compound	symmetry	system	method	remark	result
monoclinic Cd3SSeTe	Cc	-	r2SCAN+rVV10	doubtful: it includes the strain energy of another functional's geometry	energy relative to the Cm order with 71% unlike pairs -0.443 meV/atom
InGa2P2As	Imm2	-2.4% uniaxial strain along [100]	GGA-PBEsol	-	energy relative to the unstrained cell 4.773 meV/atom; uniaxial stress, positive in tension -2.779 GPa